First-principles data

crystal	space group	theory	L* value	a* coordinate in CIELAB color space	colour coordinate b*	colour coordinate C* (CIELAB)
Ca2TaIr4Ga3	P-4m2	r²SCAN	76	5	6	8
PdCu2	I4/mmm	r²SCAN	83	0.00	5	5
BaYS2	R3m	r²SCAN+rVV10	34	28	-7	29
Ti4TaAl5	P4/mmm	r²SCAN	76	0.00	1	1
CaAu5In2	Immm	r²SCAN	88	0.00	3	3
LaPt2Si3	I4/mmm	r²SCAN	71	2	-4	5
NdB2C2	P4/mbm	r²SCAN	56	9	2	9
LaZnAl3	I-4m2	r²SCAN	81	1	-3	3
SrRh2Sn	P6_3/mmc	r²SCAN	73	8	-4	9
Yb3Ag2	P4/mbm	r²SCAN	86	-1	2	2
PdAgSn2	P-3m1	r²SCAN	89	1	2	2
Ga7Sn6	R-3m	r²SCAN	95	0.00	-1	1
Y4SbPTe2	P2/m	r²SCAN+rVV10	60	-2	-3	4
ScAl8	I4/mmm	r²SCAN	91	-1	1	1
AgMgSnSe4	Imma	r²SCAN+rVV10	50	2	-9	9
MnB2	Pmmn	r²SCAN	73	1	0.00	1
Ag4Se	I4/m	r²SCAN	72	2	-3	3
Rh5Zn4Si	P4/mmm	r²SCAN	76	2	2	3
V3C2P	P63/mmc	r²SCAN	77	7	5	8
CaF2-type NiSi2	-	r²SCAN	73	-1	-7	7
Ni12SnSb3	P4/mmm	r²SCAN	81	1	12	12
Ni2InTe3	P-3m1	r²SCAN+rVV10	81	-2	7	8
Ba2Sn3Bi4	P-1	r²SCAN+rVV10	76	1	0.00	1
Pa	Fm-3m	r²SCAN	87	0.00	0.00	0.00
Y2AuSi2	P4/mbm	r²SCAN	75	-4	1	4
Sr2RhCu3Ge4	P-4m2	r²SCAN	81	1	17	17
Nb2ZnIn	P4/mmm	r²SCAN	75	1	-1	2
Zr2PdH2	I4/mmm	r²SCAN	70	8	9	12
Sr2InSn	P4/mmm	r²SCAN	80	6	9	11
Pd3PtIn2	Cmmm	r²SCAN	80	1	4	4
Nb9PdAs7	P-6	r²SCAN	76	2	3	3
LaPt7Sb2P2	I4/mmm	r²SCAN	79	4	-1	4